[PET-OMAD-S (machine-learned potential)] AlB2-type HfB₂ in P6/mmm: elastic constant C44 = 221.1 GPa, highest zone-centre vibration of the computed cell = 764.0 cm⁻¹, Poisson's ratio (Hill average) = 0.148, longitudinal speed of sound in a polycrystal = 6.656 km/s, transverse speed of sound in a polycrystal = 4.279 km/s, elastic Debye temperature = 654.6 K [experiment: Poisson's ratio 0.118, Debye temperature 550 K]
[DFT (PBEsol)] full-Heusler TiNi₂Sn: elastic constant C44 = 79.18 GPa, Poisson's ratio (Hill average) = 0.389
[MACE-MPA-0 (machine-learned potential)] NiAgCu₂ in I4/mmm: elastic constant C44 = 71.78 GPa, Poisson's ratio (Hill average) = 0.348, longitudinal speed of sound in a polycrystal = 4.529 km/s, transverse speed of sound in a polycrystal = 2.185 km/s, elastic Debye temperature = 309.3 K
[PET-MAD-S 1.6 (machine-learned potential)] ZnGeN2 in R-3m: elastic constant C44 = 59.51 GPa, Poisson's ratio (Hill average) = 0.297, longitudinal speed of sound in a polycrystal = 6.990 km/s, transverse speed of sound in a polycrystal = 3.755 km/s, elastic Debye temperature = 589.6 K